Simulation summary

RPBE//rev-vdW-DF2 predicts that the reaction Ru(cymene)(chd)* → Ru(cymene)* + chd* on Ru(10-11) (chd: 1,3-cyclohexadiene, cymene: p-cymene) (remark: the path may rise further; only an estimate, as no saddle converged) has an energy of the transition state relative to the gas-phase reactant of 1.89 eV.
optB88-vdW//rev-vdW-DF2 gives the reaction SiH(CH3)3* → Si(CH3)3* + H* on Mo(110) precovered with 10.7 O per nm² (1.12 nm² cell) (remark: the same calculation in rev-vdW-DF2 missed its lab check on clean surfaces' barriers; the layer has a lower arrangement that the search missed; the barrier may be too high, as the path starts above the reactants' lowest state; the saddle has no imaginary mode on a rigid slab; any barrier to entering the layer is left out) an energy of the transition state relative to the gas-phase reactant of -0.33 eV.
optB88-vdW//rev-vdW-DF2 predicts that the loss of one H atom from adsorbed CH3OH to the Ir(111) surface, leaving CH3O* and H*, at a CH2CHCH2 precoverage of 2.9 per nm² (1.03 nm² cell) (remark: the same calculation in rev-vdW-DF2 missed its lab check on clean surfaces' barriers; any barrier to entering the layer is left out) has an energy of the transition state relative to the gas-phase reactant of 0.03 eV.
RPBE//rev-vdW-DF2 gives the loss of one Cl atom from adsorbed RhCl(CO)2 to the Rh(211) surface, leaving Rh(CO)2* and Cl*, at a CO precoverage of 7.5 per nm² (1.07 nm² cell) (remark: any barrier to entering the layer is left out) an energy of the transition state relative to the gas-phase reactant of 0.02 eV.
RPBE//rev-vdW-DF2 gives cleavage of SiCl4* into SiCl3* + Cl* on a tetragonal WSi2(112) slab terminated by Si and pre-covered by 4.8 CH3 per nm² (1.24 nm² cell) (remark: only an estimate, as no saddle converged) an energy of the transition state relative to the gas-phase reactant of 2.45 eV.